[r²SCAN] Cu2MgGeTe4 (I-42m, tetragonal): λ (r2SCAN, 0.1 holes/atom) = 0.27, r2SCAN ωln for hole doping of 0.1 per atom = 9.3 meV, anisotropic Tc at a doping of 0.1 holes per atom (r2SCAN) = 0.0 K, SC transition temperature (r2SCAN, hole-doped, 0.1 h⁺/atom) = 0.0 K
[r²SCAN] AgCd2AlTe4 (I-42m, tetragonal): λ (r2SCAN, 0.1 holes/atom) = 0.53, r2SCAN ωln for hole doping of 0.1 per atom = 6.9 meV, anisotropic Tc at a doping of 0.1 holes per atom (r2SCAN) = 1.1 K, SC transition temperature (r2SCAN, hole-doped, 0.1 h⁺/atom) = 1.0 K
[r²SCAN] ZnAlSbTe (R3m): λ (r2SCAN, 0.1 holes/atom) = 0.38, r2SCAN ωln for hole doping of 0.1 per atom = 12.9 meV, anisotropic Tc at a doping of 0.1 holes per atom (r2SCAN) = 0.4 K, SC transition temperature (r2SCAN, hole-doped, 0.1 h⁺/atom) = 0.3 K
[r²SCAN] Ga2SiSe (I-42d, tetragonal): λ (r2SCAN, 0.1 holes/atom) = 0.66, r2SCAN ωln for hole doping of 0.1 per atom = 14.9 meV, anisotropic Tc at a doping of 0.1 holes per atom (r2SCAN) = 4.4 K, SC transition temperature (r2SCAN, hole-doped, 0.1 h⁺/atom) = 4.5 K
[r²SCAN] Ag2ZrTe3 (C2/m, monoclinic): λ (r2SCAN, 0.1 holes/atom) = 0.33, r2SCAN ωln for hole doping of 0.1 per atom = 7.6 meV, anisotropic Tc at a doping of 0.1 holes per atom (r2SCAN) = 0.1 K, SC transition temperature (r2SCAN, hole-doped, 0.1 h⁺/atom) = 0.0 K
[r²SCAN] Hg2CdS3 (Cc, monoclinic): λ (r2SCAN, 0.1 holes/atom) = 0.21, r2SCAN ωln for hole doping of 0.1 per atom = 7.1 meV, anisotropic Tc at a doping of 0.1 holes per atom (r2SCAN) = 0.0 K, SC transition temperature (r2SCAN, hole-doped, 0.1 h⁺/atom) = 0.0 K
[r²SCAN] PbSnTe2 (R-3m): λ (r2SCAN, 0.1 holes/atom) = 0.85, r2SCAN ωln for hole doping of 0.1 per atom = 7.4 meV, anisotropic Tc at a doping of 0.1 holes per atom (r2SCAN) = 4.6 K, SC transition temperature (r2SCAN, hole-doped, 0.1 h⁺/atom) = 4.5 K
[r²SCAN] Ag2CdGeTe4 (I-4, tetragonal): λ (r2SCAN, 0.1 holes/atom) = 0.43, r2SCAN ωln for hole doping of 0.1 per atom = 6.1 meV, anisotropic Tc at a doping of 0.1 holes per atom (r2SCAN) = 0.4 K, SC transition temperature (r2SCAN, hole-doped, 0.1 h⁺/atom) = 0.3 K
[r²SCAN] chalcopyrite zinc germanium phosphide (I-42d, tetragonal): λ (r2SCAN, 0.1 holes/atom) = 0.32, r2SCAN ωln for hole doping of 0.1 per atom = 19.3 meV, anisotropic Tc at a doping of 0.1 holes per atom (r2SCAN) = 0.2 K, SC transition temperature (r2SCAN, hole-doped, 0.1 h⁺/atom) = 0.2 K
[r²SCAN] AgHg2GaTe4 (I-42m, tetragonal): λ (r2SCAN, 0.1 holes/atom) = 0.32, r2SCAN ωln for hole doping of 0.1 per atom = 5.7 meV, anisotropic Tc at a doping of 0.1 holes per atom (r2SCAN) = 0.0 K, SC transition temperature (r2SCAN, hole-doped, 0.1 h⁺/atom) = 0.0 K
[r²SCAN] Sn2Sb2Te5 (P-3m1, trigonal): λ (r2SCAN, 0.1 holes/atom) = 0.94, r2SCAN ωln for hole doping of 0.1 per atom = 7.4 meV, anisotropic Tc at a doping of 0.1 holes per atom (r2SCAN) = 5.6 K, SC transition temperature (r2SCAN, hole-doped, 0.1 h⁺/atom) = 5.5 K
[r²SCAN] MgSnP2 (I-42d): λ (r2SCAN, 0.1 holes/atom) = 0.42, r2SCAN ωln for hole doping of 0.1 per atom = 13.3 meV, anisotropic Tc at a doping of 0.1 holes per atom (r2SCAN) = 0.7 K, SC transition temperature (r2SCAN, hole-doped, 0.1 h⁺/atom) = 0.6 K
[r²SCAN] NaAlP2S6 (Fdd2, orthorhombic): λ (r2SCAN, 0.1 holes/atom) = 0.57, r2SCAN ωln for hole doping of 0.1 per atom = 16.3 meV, anisotropic Tc at a doping of 0.1 holes per atom (r2SCAN) = 3.1 K, SC transition temperature (r2SCAN, hole-doped, 0.1 h⁺/atom) = 3.0 K
[r²SCAN] wurtzite-stannite copper cadmium germanium sulfide (Pmn2_1, orthorhombic): λ (r2SCAN, 0.1 holes/atom) = 0.23, r2SCAN ωln for hole doping of 0.1 per atom = 13.8 meV, anisotropic Tc at a doping of 0.1 holes per atom (r2SCAN) = 0.0 K, SC transition temperature (r2SCAN, hole-doped, 0.1 h⁺/atom) = 0.0 K
[r²SCAN] Ge2TeS (P2_1/m, monoclinic): λ (r2SCAN, 0.1 holes/atom) = 0.94, r2SCAN ωln for hole doping of 0.1 per atom = 6.8 meV, anisotropic Tc at a doping of 0.1 holes per atom (r2SCAN) = 5.0 K, SC transition temperature (r2SCAN, hole-doped, 0.1 h⁺/atom) = 4.8 K
[r²SCAN] CdBeS2 (Pna2_1, orthorhombic): λ (r2SCAN, 0.1 holes/atom) = 0.45, r2SCAN ωln for hole doping of 0.1 per atom = 21.1 meV, anisotropic Tc at a doping of 0.1 holes per atom (r2SCAN) = 1.4 K, SC transition temperature (r2SCAN, hole-doped, 0.1 h⁺/atom) = 1.4 K